Computed values

Compound; Symmetry; System; Theory; Mean atomic volume [Å^3/atom]
Y8Si5C; I-4, no. 82; -1.2% biaxial strain in the (001) plane; HSE06; 22.7
MoGeO2; C2/m, no. 12; -; HSE06; 11.6